Computed values

A sheet of HfS2 (R-3m) (3 layers) was studied in r2SCAN+rVV10, where its cleavage energy equals 0.29 J/m².

An isolated sheet of Pt2SSe2Te (No. 4) (N = 4 layers) was studied in r2SCAN+rVV10, where its cleavage energy equals 0.46 J/m².

An isolated sheet of Sn3GeSSe7 (No. 8) (layer count 1) was studied in r2SCAN+D3(BJ), where its cleavage energy equals 0.30 J/m².

An isolated sheet of Sn2ZnO3 (tin zinc oxide) (No. 31) (N = 2 layers) was studied in rVV10, where its cleavage energy equals 0.40 J/m².